{"formula": "monoclinic ZrO2", "sg": "P21/c", "case": "C on O's site next to Y on Zr's site, charge 0, spin 1/2, on the O site with 3 Zr at a mean 2.09 Å, about C1 symmetry, nucleus: Zr with 7 O at 2.04 to 2.28 Å, 3.17 Å from the atom with the most spin", "xc": "hybrid DFT (HSE06)", "⁹¹Zr quadrupole coupling constant CQ [MHz]": -29.8, "nuclear quadrupole coupling asymmetry η": 0.87, "local spin population from Voronoi analysis [electrons]": 0.012, "site-projected net spin of s character (PAW sphere) [electrons]": 0.003, "Np↑ − Np↓ in the atom's PAW sphere [electrons]": 0.001, "d contribution to the site's PAW-sphere spin magnetisation [electrons]": 0.008}
{"formula": "HfZrO4", "sg": "Pc", "case": "Si substituting for Hf next to Si substituting for Hf, polar orthorhombic phase, Hf and Zr in alternate (001) planes, charge +1, spin 1/2, about C1 symmetry, nucleus: Zr with 7 O at 2.09 to 2.29 Å, 3.7 Å from the atom with the most spin", "xc": "r2SCAN on HSE06 geometries", "remark": "a lower, rearranged state exists", "⁹¹Zr quadrupole coupling constant CQ [MHz]": 32.6, "local spin population from Voronoi analysis [electrons]": 0.000}